First-principles data

| crystal | symmetry | system | functional | result | observed |
|---|---|---|---|---|---|
| In$_4$GeS$_3$ | I4/mmm | - | r²SCAN | net magnetization 0.0 μB per atom | - |
| TaNbS$_4$ | Pm | - | r²SCAN+rVV10 | density 5.65 g cm⁻³; decomposition energy (negative if stable) -4 meV atom⁻¹ | - |
| CaLa5Si12ON21 | P1 | - | r²SCAN+U, at the ground state's structure | estimated energy separation from the Ce³⁺ 5d state to the conduction band minimum 0.80 eV | - |
| Mg4Zn2As2Te3 | R-3m | - | r²SCAN+rVV10 | atomic volume 23 Å^3/atom | - |
| Ir$_2$TaO$_6$ | P4$_2$/mnm | - | r²SCAN | compression modulus 280 GPa | - |
| CeOs2B2 | Fddd | (111) surface | RPBE | non-dissociative N$_2$ adsorption energy with the RPBE functional -0.84 eV | - |
| Sc11Te16 | P2/m | - | r²SCAN+rVV10 | crystal elongation from the Wulff construction 1.07; degree of flatness of the equilibrium particle shape 1.05; percentage of total facet area from the dominant form in the equilibrium morphology 32 %; area-weighted mean surface energy from the Wulff construction 0.64 J m-2; formation energy of a 5-nanometer particle -1.290 eV per atom; Wulff crystal sphericity 0.92 | - |
| Ga$_5$Cr(BO$_3$)$_6$ | P$\bar{1}$ | - | r²SCAN | density 4.86 g cm⁻³; decomposition energy (negative if stable) 0 meV atom⁻¹; cohesive energy 5.91 eV per atom | - |
| KBaPt4 | F-43m | - | r²SCAN | ΔH$_f$ -0.6 eV per atom | - |
| GdAsO4 | I41/amd | - | r²SCAN | ΔH$_f$ -2.6 eV per atom | - |
| CsPd2Rh2O8 | Cmcm | - | r²SCAN | shear modulus G 24 GPa; Young's modulus 62 GPa | - |
| chalcopyrite InGaAs$_2$ | - | - | HSE06 | theoretical VBM–CBM gap 0.8 eV | Ga0.5In0.5As (alloy): band gap 0.8 eV (polycrystal, 100 K, direct, n = 5e16 to 2.5e18 cm-3, photoconductivity) |
| CuAu-I GaAlAs$_2$ | - | - | r²SCAN+rVV10 | crystal elongation from the Wulff construction 1; degree of flatness of the equilibrium particle shape 1.01; percentage of total facet area from the dominant form in the equilibrium morphology 62 %; area-weighted mean surface energy from the Wulff construction 0.93 J m-2; formation energy of a 5-nanometer particle -0.348 eV per atom; Wulff crystal sphericity 0.92 | - |
| CaGe(BO3)2 | R-3 | - | HSE06 | net magnetization 0.0 μB per atom | - |
| Hf2ZrPbB5 | Cmcm | - | r²SCAN | atomic volume 13 Å^3/atom | - |
| KNaLa14Ge7Te8 | R3m | - | r²SCAN | net magnetization 0.0 μB per atom | - |
| MgGaON | Pca2$_1$ | - | HSE06 | theoretical VBM–CBM gap 3.4 eV | - |
| ScNbN$_2$ | P6$_3$/mmc | neutral N vacancy, nitrogen-rich environment | r²SCAN | ΔE$_f$ 4.5 eV | - |
| La2Rh4Pb3 | Cmce | (021) surface | r²SCAN+rVV10 | surface energy γ 1.2 J m-2 | - |
| Hg$_2$Mo$_3$I$_7$Br | P$\bar{1}$ | - | r²SCAN+rVV10 | density 6.07 g cm⁻³; decomposition energy (negative if stable) 9 meV atom⁻¹; cohesive energy 2.82 eV per atom | - |
| Ni$_{11}$Fe$_2$O$_{14}$ | P$\bar{1}$ | - | HSE06 | ΔH$_f$ -1.5 eV per atom | - |
| Ba$_5$SrMg$_2$Si$_4$O$_{16}$ | P2/c | - | PBE0 | ΔH$_f$ -3.1 eV per atom | - |
| Cu3Al5As2Se6 | I-43m | - | r²SCAN+rVV10 | density 4.54 g cm⁻³; decomposition energy (negative if stable) 1 meV atom⁻¹; cohesive energy 4.04 eV per atom | - |
| Mo5InB5 | Cmmm | - | r²SCAN | theoretical VBM–CBM gap 0.0 eV | - |